Simulation summary

PBE predicts that K₃AgBr₄ [#221] (remark: doubtful: the cell and its end members may not have kept one structure) has a mixing energy relative to AgBr and KBr in the Fm3̄m structure of 58.02 meV/atom.

r²SCAN predicts that KAg₃Br₄ [#221] (remark: doubtful: it includes the strain energy of another functional's geometry) has a mixing energy relative to AgBr and KBr in the Fm3̄m structure of 69.33 meV/atom.